DFT results

Within PBEsol ΔSCF on r²SCAN+rVV10 geometries, a C atom (in a molecule with no bond to the surface; bonded to N and 2 C) of intact adsorbed aniline on amorphous Si3N4 slab terminated by NH2 (4.3 nm⁻²) and NH (4.3 nm⁻²) (surface coverage 0.86 nm⁻²) (remark: not checked against measurements; one small patch, and a learned potential made the glass; the surface is metastable, as it has a lower form) is found to have a C 1s BE shift from C bonded to N and 2 C in aniline vapor of -1.49 eV.